DFT results

Calculations on an F atom (bonded to 2 Hf of the surface; F-surface Hf 2.11 to 2.12 Å) of reacted hexafluorobutadiene (split into C4F4 (on Hf and O) and 2 × F (on Hf)) on bare monoclinic HfO2(001) (coverage 0.95 per nm²) with HSE06 ΔSCF on r2SCAN+rVV10 geometries (remark: not checked against measurements; the surface is metastable, as it has a lower form; other products may be lower) yield a F 1s core-level shift vs. gas-phase C₄F₆ (F bonded to C, F–C bond length 1.35 Å) of -3.09 eV.